DFT results

When V11Mo(001) surface (No. 71) (d_slab = 6.3 Å) is calculated with vdW-DF3-opt2 (remark: doubtful: it includes the strain energy of another functional's geometry), the surface formation energy is 2.83 J m-2.
When TiGeO4(001) surface (No. 14) (d_slab = 9.8 Å) is calculated with SevenNet-0 (machine-learned potential), the surface formation energy is 0.93 J m-2.
When the (100) surface of GaI2 (C2) (8.2 Å film) is calculated with PBEsol, the surface formation energy is 0.06 J m-2.
We ran MS1 on SnSe3(100) surface (No. 11) (d_slab = 11.2 Å) and found that its surface formation energy is 0.12 J m-2.